Simulation summary

Within rev-vdW-DF2//r2SCAN+rVV10, the reaction H2O(g) → O(surface) + H2(g) on pristine p(2×2)-reconstructed Si0.5Ge0.5(100) slab with tilted dimers after O adsorption at 9.8 per nm² (1.23 nm² surface cell) (remark: r2SCAN+rVV10 missed its lab check on metals; a rebuilt layer, which a real surface needn't reach; one random arrangement of the alloy) is found to have an avg. reaction energy, zero to current coverage of -1.58 eV.
The reaction O(g) → O(surface) on Ge(111), with one H on each top Ge atom, after adsorbing 1.6 O per nm² (1.25 nm² cell) was studied in r2SCAN+rVV10 (remark: this method missed its lab check on metals), where its avg. reaction energy, zero to current coverage equals -5.39 eV.
The reaction O(surface) + H2S(g) → S(surface) + H2O(g) on initially bare tetragonal SrTiO3(001), SrO-ended, after replacing 5.0 O per nm² by S (1.21 nm² surface cell) was studied in HSE06//r2SCAN+rVV10 (remark: not checked against measurements), where its avg. reaction energy, zero to current coverage equals -0.82 eV and its mean reaction energy between 2.5 nm⁻² and this coverage equals -0.42 eV.
Within RPBE//r2SCAN+rVV10, the reaction 1/2 F2(g) → F(surface) on initially bare Ag(100), after adsorbing 6.0 F per nm² (1.33 nm² cell) (remark: r2SCAN+rVV10 missed its lab check) is found to have an avg. reaction energy, zero to current coverage of -2.28 eV and a mean reaction energy between 3.0 nm⁻² and this coverage of -2.22 eV.
Within r2SCAN+rVV10, the reaction 1/2 I2(g) → I(surface) on silicon (100) surface, initially bare with p(2×2) buckled dimers, with 6.8 × 10¹⁴ I atoms/cm² adsorbed (1.18 nm² surface cell) (remark: this method missed its lab check on metals) is found to have an avg. reaction energy, zero to current coverage of -1.93 eV and a mean reaction energy between 5.1 nm⁻² and this coverage of -1.76 eV.
Within HSE06//r2SCAN+rVV10, the reaction 1/2 H2(g) → H(surface) on initially bare GaAs(110), after adsorbing 11.8 H per nm² (1.35 nm² cell) (remark: r2SCAN+rVV10 missed its lab check on metals; a rebuilt layer, which a real surface needn't reach) is found to have an avg. reaction energy, zero to current coverage of -0.01 eV and a mean reaction energy between 8.9 nm⁻² and this coverage of 0.41 eV.
Within HSE06//r2SCAN+rVV10, the reaction HBr(g) → HBr(surface, split or whole) on initially bare rutile SnO2(110), after adsorbing 0.8 HBr per nm² (1.29 nm² cell) (remark: not checked against measurements; sensitive to the slab's thickness) is found to have an avg. reaction energy, zero to current coverage of -2.28 eV.
Within r2SCAN+rVV10, the reaction 1/2 Cl2(g) → Cl(surface) on initially bare Rh(100), after adsorbing 13.9 Cl per nm² (1.15 nm² cell) (remark: this method missed its lab check; a rebuilt layer, which a real surface needn't reach; its electronic state is in doubt; r2SCAN+rVV10's magnetism here may be an artefact) is found to have an avg. reaction energy, zero to current coverage of -1.68 eV and a mean reaction energy between 10.5 nm⁻² and this coverage of -0.62 eV.
Within r2SCAN+rVV10, the reaction N(g) → N(surface) on restructured C54 TiSi2(001) with 11.5 N nm⁻² adsorbed on the initially bare surface (1.57 nm² surface cell) (remark: not checked against measurements; a rebuilt layer, which a real surface needn't reach) is found to have an avg. reaction energy, zero to current coverage of -6.50 eV.
Within r2SCAN+rVV10, the reaction H2S(g) → S(surface) + H2(g) on CoSi2(111) (Si/Co/Si trilayer termination) + 16.4 S/nm² (adsorbed on the bare surface) (1.10 nm² surface cell) (remark: not checked against measurements; a rebuilt layer, which a real surface needn't reach) is found to have an avg. reaction energy, zero to current coverage of -0.87 eV.
Within r2SCAN+rVV10, the reaction HCl(g) → HCl(surface, split or whole) on initially bare 4H-SiC(11-20), after adsorbing 11.2 HCl per nm² (1.07 nm² cell) (remark: this method missed its lab check on metals; a rebuilt layer, which a real surface needn't reach) is found to have an avg. reaction energy, zero to current coverage of -2.51 eV and a mean reaction energy between 7.5 nm⁻² and this coverage of -0.54 eV.
Within RPBE//r2SCAN+rVV10, the reaction 1/2 F2(g) → F(surface) on F-adsorbed Nb(110) (θ = 3.3 F/nm², initially adsorbate-free surface) (0.92 nm² surface cell) (remark: r2SCAN+rVV10 missed its lab check) is found to have an avg. reaction energy, zero to current coverage of -4.40 eV and a mean reaction energy between 1.1 nm⁻² and this coverage of -4.44 eV.